| compound | case | method | remark | initial-state O 1s binding-energy shift (relative to its element's mean in the defect-free film) [eV] | initial-state O 1s binding-energy shift (relative to the same atom without the defect) [eV] |
|---|---|---|---|---|---|
| amorphous InGaZnO4 (cooled at 270 K/ps) | O atom (bonded to 1 Ga and 2 Zn; to 1 In, 1 Ga and 2 Zn without the defect; 2.70 Å from the defect) at interstitial H (charge -1; as a hydroxyl; nearest metals Ga at 2.5 Å, Ga at 2.6 Å, Zn at 2.6 Å, Ga at 2.8 Å and Zn at 2.9 Å) | r²SCAN | not checked against measurements; a learned potential made the glass; it may ionize in a larger cell; metals trap two of the electrons, and in HSE06 such forms are almost never as stable as charge +1; without the cell's charged background, about 0.2 eV higher per unit of positive charge; with the core hole its sign may differ | 0.25 | -0.12 |